First-principles data

Calculations on pyroxene-type BiGaO3(010) with band alignment (HSE06, as a correction to r²SCAN+rVV10) (remark: about 1.9 eV more on a face of like energy) yield a VBM offset below the O₂/H₂O redox level at pH 7 (HSE06) of 0.07 eV.